| Formula | Symmetry | Case | Method | Remark | Result |
|---|---|---|---|---|---|
| AlN₅Sc₂Y₂ | R3̄m, No. 166 | - | DFT (PBEsol) | without LO-TO splitting | highest Γ-point phonon frequency 645 1/cm |
| CoIr₃Sb₄Te₄ | R3, No. 146 | ε_biax = -2.4% in the (0001) plane | HSE06 hybrid DFT | - | a-axis lattice constant 8.781 angstrom; lattice parameter c 11.20 angstrom; crystallographic density Dx 10.88 g/cm3; mean nearest-neighbour (NN) spacing 2.562 angstrom; shortest center-to-vertex distance in the Te coordination polyhedron 2.551 angstrom; maximum first-shell bond length around tellurium 2.771 angstrom |
| Al₂AsIn₃Sb₄ | R3m, No. 160 | ε_biax = -1% in the (0001) plane | B1WC | - | calculated band gap 0.38 eV |
| TlCu3O2 | P2 | - | HISS | - | V/N 16.5 Å3/atom |